Computed values

PET-OMat-S (machine-learned potential) predicts that copper(II) ferrite (CuFe₂O₄) [Fd3̄m] has a shear modulus (VRH average) of 57.11 GPa, an E_Hill of 153.2 GPa, a C11 of 211.7 GPa, a C12 of 134.8 GPa, a C44 of 74.45 GPa and a VRH Poisson's ratio of 0.341. In the lab, CuFe2O4 (phase not stated) shows a Young's modulus of 150 GPa (298 K, approximate).

PET-OMat-S (machine-learned potential) predicts that Ga3In3N4As2 [Cm] has a shear modulus (VRH average) of 45.31 GPa and an E_Hill of 116.9 GPa.